First-principles data

With DFT (PBEsol), we obtain for the band of the rock of CH3 bonded to Si (mixed with the antisymmetric Si-C stretch of CH3 bonded to Si; the 2nd highest in wavenumber of 3 such; 2 modes per cell) at the reacting site after the step Hf-O-H* + SiMe3(NMe2) → Hf-O-SiMe3* + HNMe2 (earlier: HfCl4 binds at O-H and loses Cl as HCl, then H2O replaces the grafted group's Cl with OH, releasing HCl (three times)) on α-cristobalite SiO2(101) with 4.9 single silanols per nm² (1.6 nm² cell) (remark: such values missed their lab check in r2SCAN+rVV10; another conformer than in r2SCAN+rVV10; the product may have lower forms) a harmonic vibrational frequency (intensity-weighted average) of 736 cm⁻¹. Calculations on the band of the antisymmetric N-H stretch of NH2 bonded to Hf (the lower in wavenumber of 2 such; one mode per cell) at the reacting site after the step N-HfCl2(NH2)* + NH3 → N-HfCl(NH2)2* + HCl (earlier: HfCl4 binds at N-H and loses Cl as HCl, then NH3 replaces the grafted group's Cl with NH2, releasing HCl) on β-Si3N4(0001) surface terminated with 6.0 NH2 and 6.0 NH per nm² (1.5 nm² cell) with rev-vdW-DF2 (remark: such values missed their lab check in r2SCAN+rVV10; the product may have lower forms) yield a wave number (harmonic) of 3398 cm⁻¹.